First-principles data

Formula & Symmetry & Method & Compression modulus [GPa] \\
\hline
Ba2SrMgS4 & P2/m & PBEsol & 52 \\